First-principles data

transition-state theory on optB88-vdW//r2SCAN+rVV10 predicts that the reaction Hf(NEtMe)4 → C12H31HfN4* + H* (by C-H scission; Hf(NEtMe)4 = tetrakis(ethylmethylamido)hafnium) at a full inhibitor layer of butanal (bound by butanal → C4H7O* + ½ H2; 4.0 per nm²) on W(110) (clean surface) (A = 1.48 nm², P = 10 Pa) (remark: not checked against measurements; an unconfirmed saddle; with estimated vibrations) has an Ea(from adsorbed state, 250 °C) in the Arrhenius rate law of 1.91 eV, a log10 of the first-order rate constant for reaction of the adsorbed species, in s⁻¹, at 250 °C of -9.0, a log10(k_−1/s⁻¹) for the reverse step at 250 °C of 8.8 and a log10 of the reaction probability at 250 °C of -21.6.
transition-state theory on rev-vdW-DF2//r2SCAN+rVV10 gives the reaction N-H* + HfCl4 → N-HfCl3* + HCl at a full inhibitor layer of HCOOH (bound by HCOOH + NH2* → CHO2* + NH3; 4.3 per nm²) on amorphous Si3N4, surface groups: 4.3 NH2/nm² + 4.3 NH/nm² (A = 1.16 nm², P = 10 Pa) (remark: not checked against measurements; its edge-sharing tetrahedra may be unusually reactive; one patch of a glass that a learned potential made; the slab has a lower form; with estimated vibrations) an Ea(from adsorbed state, 250 °C) in the Arrhenius rate law of 1.72 eV, a log10 of the first-order rate constant for reaction of the adsorbed species, in s⁻¹, at 250 °C of -3.5 and a log10 of the reaction probability at 250 °C of -7.3.
transition-state theory on rev-vdW-DF2//r2SCAN+rVV10 predicts that the reaction F* + HfCl4 → Cl* + HfFCl3 on a-SiO2 with 4.1 F/nm² (A = 1.45 nm², P = 10 Pa) (remark: this method missed its lab check on sticking probabilities; an unconfirmed saddle; one patch of a glass that a learned potential made; the slab has a lower form; with estimated vibrations) has an Ea(from adsorbed state, 250 °C) in the Arrhenius rate law of 0.96 eV, a log10 of the first-order rate constant for reaction of the adsorbed species, in s⁻¹, at 250 °C of 3.0, a log10(k_−1/s⁻¹) for the reverse step at 250 °C of 7.3 and a log10 of the reaction probability at 250 °C of -10.2.
transition-state theory on optB88-vdW//r2SCAN+rVV10 predicts that the reaction [C6H6N]* + WCl5 → Cl* + [C6H6N]WCl4 at a full inhibitor layer of aniline (bound by aniline + OH* → C6H6N* + H2O; 4.5 per nm²), less one molecule per cell, on amorphous Al2O3 surface bearing 7.2 OH groups per nm² (A = 1.11 nm², P = 10 Pa) (remark: not checked against measurements; one patch of a glass that a learned potential made; the slab has a lower form; with estimated vibrations) has an Ea(from adsorbed state, 400 °C) in the Arrhenius rate law of 0.53 eV, a log10 of the first-order rate constant for reaction of the adsorbed species, in s⁻¹, at 400 °C of 6.9 and a log10 of the reaction probability at 400 °C of -4.8.
transition-state theory on rev-vdW-DF2//r2SCAN+rVV10 gives the reaction MoO2Cl2 → MoO2Cl* + Cl* at a full inhibitor layer of 3-hexyne (bound by hexyne → C6H9* + ½ H2; 3.3 per nm²), less one molecule per cell, on bare Mo(110) (1.54 nm² cell, gas at 10 Pa) (remark: not checked against measurements; an unconfirmed saddle; with estimated vibrations) an Ea(from adsorbed state, 400 °C) in the Arrhenius rate law of 0.53 eV, a log10 of the first-order rate constant for reaction of the adsorbed species, in s⁻¹, at 400 °C of 9.3 and a log10(r_fwd / s⁻¹) per site at 400 °C, reverse reaction neglected of 4.2.
transition-state theory on rev-vdW-DF2//r2SCAN+rVV10 predicts that the reaction Hf(NMe2)4 → C8H23HfN4* + H* (by C-H scission; Hf(NMe2)4 = tetrakis(dimethylamido)hafnium) at a full inhibitor layer of hexanethiol (bound by HexSH → C6H13S* + ½ H2; 5.7 per nm²), less one molecule per cell, on bare Ru(0001) (1.57 nm² cell, gas at 10 Pa) (remark: not checked against measurements; from a constrained structure, not a true saddle; with estimated vibrations) has an Ea(from adsorbed state, 250 °C) in the Arrhenius rate law of 4.18 eV, a log10 of the first-order rate constant for reaction of the adsorbed species, in s⁻¹, at 250 °C of -31.6 and a log10 of the reaction probability at 250 °C of -45.5.
transition-state theory on optB88-vdW//r2SCAN+rVV10 gives the reaction Hf(NMe2)4 → C8H23HfN4* + H* (by C-H scission; Hf(NMe2)4 = tetrakis(dimethylamido)hafnium) at a full inhibitor layer of diethyl sulfide (bound by Et2S → C4H9S* + ½ H2; 2.7 per nm²) on Cu(111) (clean surface) (A = 1.48 nm², P = 10 Pa) (remark: not checked against measurements; the inhibitors move aside, over an unknown barrier; with estimated vibrations) an Ea(from adsorbed state, 250 °C) in the Arrhenius rate law of 1.74 eV, a log10 of the first-order rate constant for reaction of the adsorbed species, in s⁻¹, at 250 °C of -6.8 and a log10 of the reaction probability at 250 °C of -18.0.
transition-state theory on HSE06-D3(BJ)//r2SCAN+rVV10 predicts that the reaction Ru(PhEt)(Et-chd) → Ru(PhEt)* + Et-chd (Ru(PhEt)(Et-chd) = (1-ethyl-1,4-cyclohexadiene)(ethylbenzene)ruthenium) on Si(100)-(2×1), with one H on each dimer atom (1.18 nm² cell, gas at 10 Pa) (remark: r2SCAN+rVV10 missed its lab check on sticking probabilities; a lower path may exist; from a constrained structure, not a true saddle; with estimated vibrations) has an Ea(from adsorbed state, 250 °C) in the Arrhenius rate law of 0.46 eV, a log10 of the first-order rate constant for reaction of the adsorbed species, in s⁻¹, at 250 °C of 6.1 and a log10 of the reaction probability at 250 °C of -5.7.
transition-state theory on r2SCAN+rVV10 gives the reaction O-H* + SiMe3(NHSiMe3) → O-SiMe3* + SiMe3(NH2) (SiMe3(NHSiMe3) = hexamethyldisilazane) on amorphous HfO2 with 6.7 OH per nm² (1.19 nm² cell, gas at 10 Pa) (remark: this method missed its lab check on sticking probabilities; a lower path may exist; one patch of a glass that a learned potential made) an Ea(from adsorbed state, 250 °C) in the Arrhenius rate law of 1.04 eV, a log₁₀ of the Arrhenius prefactor for the surface reaction starting from the adsorbed state, in s⁻¹, at 250 °C of 11.5, a log10 of the first-order rate constant for reaction of the adsorbed species, in s⁻¹, at 250 °C of 1.5, a log10(k_−1/s⁻¹) for the reverse step at 250 °C of -2.3 and a log10 of the reaction probability at 250 °C of -7.8.
transition-state theory on rev-vdW-DF2//r2SCAN+rVV10 gives the reaction [C4H7O]* + Mo(PhEt)2 → [C4H7O]Mo(PhEt)* + PhEt (Mo(PhEt)2 = bis(ethylbenzene)molybdenum) at a full inhibitor layer of butanal (bound by butanal → C4H7O* + ½ H2; 5.6 per nm²), less one molecule per cell, on bare TiN(100) slab (A = 1.78 nm², P = 10 Pa) (remark: not checked against measurements; from a constrained structure, not a true saddle; the true top may be higher; with estimated vibrations) an Ea(from adsorbed state, 250 °C) in the Arrhenius rate law of 1.45 eV, a log10 of the first-order rate constant for reaction of the adsorbed species, in s⁻¹, at 250 °C of -1.1 and a log10 of the reaction probability at 250 °C of -16.1.
transition-state theory on HSE06-D3(BJ)//r2SCAN+rVV10 gives the reaction O-H* + MoO2Cl2 → O-MoO2Cl* + HCl at a full inhibitor layer of ethanol (bound by EtOH + OH* → C2H5O* + H2O; 3.4 per nm²) on amorphous WO3 with 4.1 × 10¹⁴ OH/cm² (model of W native oxide) (A = 1.46 nm², P = 10 Pa) (remark: not checked against measurements; one patch of a glass that a learned potential made; with estimated vibrations) an Ea(from adsorbed state, 400 °C) in the Arrhenius rate law of 1.35 eV, a log10 of the first-order rate constant for reaction of the adsorbed species, in s⁻¹, at 400 °C of 3.1, a log10(k_−1/s⁻¹) for the reverse step at 400 °C of 10.4 and a log10 of the reaction probability at 400 °C of -7.6.
transition-state theory on rev-vdW-DF2//r2SCAN+rVV10 predicts that the reaction O-[C6H11]* + HfCl4 → O-HfCl3* + [C6H11]Cl at a full inhibitor layer of 3-hexyne (bound by hexyne + H* → C6H11*; 2.7 per nm²) on amorphous MoO3 surface bearing 4.1 OH groups per square nanometer, a model of the native oxide on Mo metal (A = 1.46 nm², P = 10 Pa) (remark: not checked against measurements; from a constrained structure, not a true saddle; its electronic state is in doubt; one patch of a glass that a learned potential made; other bonds change too; with estimated vibrations) has an Ea(from adsorbed state, 250 °C) in the Arrhenius rate law of 0.85 eV, a log10 of the first-order rate constant for reaction of the adsorbed species, in s⁻¹, at 250 °C of 5.4, a log10(k_−1/s⁻¹) for the reverse step at 250 °C of 9.1 and a log10 of the reaction probability at 250 °C of -4.8.